First-principles data

We ran r²SCAN on a disordered solid solution of Gd₀.₁₂₅Y₀.₈₇₅VO₄ (I4₁/amd) and found that its ⟨dNN(Gd–O)⟩ is 2.39 angstrom and its ⟨dNN(Y–O)⟩ is 2.37 angstrom.

When a random alloy of Ca4Bi1.467P0.533O (I4/mmm) is calculated with r2SCAN+rVV10, the ⟨dNN(Ca–Bi)⟩ is 3.30 angstrom and the ⟨dNN(Ca–P)⟩ is 3.16 angstrom.

We ran r²SCAN on a disordered solid solution of HfTiN (50% Hf) (Fm3̄m) and found that its ⟨dNN(Hf–N)⟩ is 2.21 angstrom and its ⟨dNN(Ti–N)⟩ is 2.19 angstrom.

We ran r²SCAN on a disordered solid solution of Ti₅Si₂.₂₅Ga₀.₇₅ (P6₃/mcm) and found that its ⟨dNN(Ti–Si)⟩ is 2.65 angstrom, its ⟨dNN(Ti–Ga)⟩ is 2.69 angstrom, its average NN distance d(Si–Si) is 3.06 angstrom, its ⟨dNN(Si–Ga)⟩ is 3.03 angstrom and its average NN distance d(Ga–Ga) is 3.05 angstrom.

When a disordered solid solution of Hf(S₀.₁₁₁Se₀.₈₈₉)₂ (P3̄m1) is calculated with r2SCAN+rVV10, the ⟨dNN(Hf–S)⟩ is 2.54 angstrom and the ⟨dNN(Hf–Se)⟩ is 2.67 angstrom.

We ran r²SCAN on a disordered solid solution of Ba₃V₁.₃Nb₀.₇O₈ (R3̄m) and found that its ⟨dNN(V–O)⟩ is 1.71 angstrom and its ⟨dNN(Nb–O)⟩ is 1.85 angstrom.

We ran r²SCAN on a disordered solid solution of Ru₀.₂₅Ag₀.₇₅ (P6₃/mmc) and found that its average NN distance d(Ru–Ru) is 2.60 angstrom, its ⟨dNN(Ru–Ag)⟩ is 2.92 angstrom and its average NN distance d(Ag–Ag) is 2.86 angstrom.

We ran r²SCAN on a random alloy of Cu2HgGe0.133Sn0.867S4 (I-42m) and found that its ⟨dNN(Ge–S)⟩ is 2.27 angstrom and its ⟨dNN(Sn–S)⟩ is 2.44 angstrom.

We ran r²SCAN on a disordered solid solution of Ga₀.₇₅In₀.₂₅TaO₄ (P2/c) and found that its ⟨dNN(Ga–O)⟩ is 2.00 angstrom and its ⟨dNN(In–O)⟩ is 2.14 angstrom.

When a disordered solid solution of Cu₂Cd₀.₇₅Mn₀.₂₅SiSe₄ (Pmn2₁) is calculated with r²SCAN, the ⟨dNN(Cd–Se)⟩ is 2.66 angstrom and the ⟨dNN(Mn–Se)⟩ is 2.56 angstrom.

We ran r2SCAN+U on a random alloy of LuV0.875Ni0.125O3 (Pnma) and found that its ⟨dNN(V–O)⟩ is 2.00 angstrom and its ⟨dNN(Ni–O)⟩ is 2.06 angstrom.

When a disordered solid solution of ScInN (75.4% Sc) (Fm3̄m) is calculated with r²SCAN, the ⟨dNN(Sc–N)⟩ is 2.26 angstrom and the ⟨dNN(In–N)⟩ is 2.31 angstrom.